First-principles data

## V5TaC4 in C2/m, #12
r²SCAN results
mass that the first step takes up as Cu: 42.0 %